metathesis reaction BH(CH3)2 + SiH4 → BH2CH3 + SiH3CH3 in the gas phase | ωB97M-V//ωB97X-D3(BJ) | Eckart transmission coefficient for the highest-energy transition state at 100 °C 1 | Eckart transmission coefficient for the highest-energy transition state at 200 °C 1 | Eckart transmission coefficient for the highest-energy transition state at 300 °C 1 | Eckart transmission coefficient for the highest-energy transition state at 400 °C 1
Si(110):H (1 H per top Si) after H → F exchange at 0.8 sites/nm², recoil ejection of F from the surface, kick along the outward normal to the F atom, which has 1 F-Si bond to the surface and is outermost, 1.25 nm² cell at 0 K, one trajectory after a recoil of 7.016 eV | r²SCAN molecular dynamics | kinetic energy of the fluorine atom's motion normal to the surface at 6.61 fs into the trajectory 5.66 eV | kinetic energy of the fluorine atom's motion normal to the surface at 14.26 fs into the trajectory 3.89 eV | kinetic energy of the fluorine atom's motion normal to the surface at 23.14 fs into the trajectory 2.58 eV | kinetic energy of the fluorine atom's motion normal to the surface at 33.64 fs into the trajectory 1.71 eV | kinetic energy of the fluorine atom's motion normal to the surface at 45.64 fs into the trajectory 1.23 eV | kinetic energy of the fluorine atom's motion normal to the surface at 60.64 fs into the trajectory 0.95 eV
beta-gallium oxide [C2/m], Ga-site Hf complexed with a Ga monovacancy, on the Ga site with 4 O neighbours at a mean 1.84 Å and the Ga site with 4 O neighbours at a mean 1.84 Å, net spin 1 μB at charge -1 and 0 μB at charge -2, in a metastable form at charge -2 | DD-r²SCAN (remark: it has rearranged away from the named sites; one charge is never the lowest (negative U); such values missed their lab check) | emission FWHM at 0 K for electron capture in charge state -1 0.58 eV
HfZrO4 [Pc], Cr on Hf's site, polar orthorhombic phase, Hf and Zr in alternate (001) planes, charge +1, spin 1/2, about C1 symmetry, nucleus: Cr with 6 O at 1.61 to 2.13 Å, part of the defect and with the most spin | HSE06 (remark: may be spin-contaminated) | net spin within the atom's Voronoi cell 1.215 electrons | s contribution to the site's PAW-sphere spin magnetisation 0.010 electrons | site-projected net spin of p character (PAW sphere) 0.014 electrons | d-orbital spin population in the atom's PAW sphere 1.203 electrons